Computed values

3R graphite (C), initial structure: C2/m
functional: r²SCAN
remark: doubtful: it includes the strain energy of another functional's geometry
ΔE relative to R-3m (form 1): -2.27 meV atom⁻¹